First-principles data

Compound  Space group  Method  Resistivity times mean free path along worst axis [×10⁻¹⁶ Ω m²]
Ga8IrZr2  P4/mmm, tetragonal  r²SCAN  24.5
ordered Mg0.625Zn0.375  P63/mcm, hexagonal  r²SCAN  19.3
Zn4Cu3Ir2  C2/m, monoclinic  r²SCAN  24.0
Mo2VNb  Pmma, orthorhombic  r²SCAN  10.3
Y2Pd4Al5  Fmmm  r²SCAN  23.3
AlMnMoC  P-3m1, trigonal  r²SCAN  270
MoNb5Ta2  I4/mmm, tetragonal  r²SCAN  6.99
NiZr  Pnma, orthorhombic  r²SCAN  23.4
Y4PtIn3  P4/mmm  r²SCAN  25.5
AuPdLa2  Amm2, orthorhombic  r²SCAN  14.1
SnAu2La2Ge  P3m1, trigonal  r²SCAN  278
AuCuZr4  P4/mmm, tetragonal  r²SCAN  26.7
Sn3In8Sr3  Immm, orthorhombic  r²SCAN  32.8
AuY6Br10  P-1, triclinic  r2SCAN+rVV10  101
Ga3Cu  Immm, orthorhombic  r²SCAN  12.3
Pd3RhHf8  P4/mmm, tetragonal  r²SCAN  22.6
CaYZn3  Cmcm  r²SCAN  39.9
Cr3Hf2Si  P63/mmc, hexagonal  r²SCAN  22.6
HfZr2C2  Immm  r²SCAN  21.5
SnAlPt6  P4/mmm, tetragonal  r²SCAN  22.3
In5Au6Ca  C2/m, monoclinic  r²SCAN  23.7
Ag5Zr3  P4/mmm, tetragonal  r²SCAN  24.8
La2Fe2Al  Cmmm  r²SCAN  55.5
ZnIrY2  P21/m, monoclinic  r²SCAN  28.5